Calculated properties

Within DFT (r2SCAN), CaLaCu2Pb2 (space group P-3m1) is found to have a density of states within about 0.2 eV of the Fermi energy of 0.482 states/eV per atom.

C15 ZrMo2 was studied in AM05, where its density of states within about 0.2 eV of the Fermi energy equals 0.557 states/eV per atom.

Within DFT (r2SCAN), BaMgAgGa (space group R3m) (pressure: 3 GPa) is found to have a density of states within about 0.2 eV of the Fermi energy of 0.568 states/eV per atom and a mean magnitude of the group velocity on the Fermi surface of 3.642 10⁵ m/s.

Ta2WGe2 (space group P4/mbm) (under biaxial strain of -1.5% in the (001) plane) was studied in WC, where its density of states within about 0.2 eV of the Fermi energy equals 0.524 states/eV per atom.

Within optPBE-vdW, Hf2Se (space group P63/mmc) is found to have a density of states within about 0.2 eV of the Fermi energy of 0.375 states/eV per atom.

BaCd2Pd (space group Cmcm) was studied in DFT (LDA) (remark: doubtful: the k-mesh, or the interpolation on it, may be too coarse), where its density of states within about 0.2 eV of the Fermi energy equals 0.476 states/eV per atom.

TiCu5Au4 (space group C2/m) was studied in AM05, where its density of states within about 0.2 eV of the Fermi energy equals 0.387 states/eV per atom.

Within DFT (PBEsol), NbV4Rh5 (space group P4/mmm) (+1.2% uniaxial strain along [100]) is found to have a density of states within about 0.2 eV of the Fermi energy of 1.090 states/eV per atom, an energy relative to the unstrained structure of 2.100 meV per atom and a uniaxial normal stress (compression negative) of 3.962 GPa.